Calculated properties

Formula; System; Theory; Remark; Bond dissociation energy (BDE) at 0 K [eV]
Ru(OH) + OH dissociation channel of the isolated Ru(OH)2 molecule; -; PBE0-D3(BJ)//ωB97X-D3(BJ); not checked against measurements; 3.94
removal of one chlorine atom from an isolated Sb(CF3)Cl2 molecule to leave Sb(CF3)Cl; -; CCSD(T)//ωB97X-D3(BJ); not checked against measurements; 3.33
gas-phase dissociation Mo(OMe)3 → Mo(OMe)2 + OCH3; -; B2GP-PLYP-D3(BJ)//ωB97X-D3(BJ); "not checked against measurements; a ground state's spin is unsure"; 3.96
gas-phase dissociation TaCl4(dmp) → TaCl3(dmp) + Cl; dmp: 3-dimethylaminopropyl; r2SCAN-D4//ωB97X-D3(BJ); not checked against measurements; 3.97
the gas-phase dissociation AlH3(NMe3) → AlH2(NMe3) + H; -; PBE0-D3(BJ)//ωB97X-D3(BJ); not checked against measurements; 3.55
the gas-phase dissociation AlCl2(NC4H8) → AlCl(NC4H8) + Cl; ligand: pyrrolidino; r2SCAN-D4//ωB97X-D3(BJ); not checked against measurements; 5.01
the gas-phase dissociation GaHCl2 → GaHCl + Cl; -; B2GP-PLYP-D3(BJ)//ωB97X-D3(BJ); not checked against measurements; 4.31
gas-phase dissociation Ga(EtCp)Me2 → GaMe2 + EtCp; -; B2GP-PLYP-D3(BJ)//ωB97X-D3(BJ); not checked against measurements; 3.04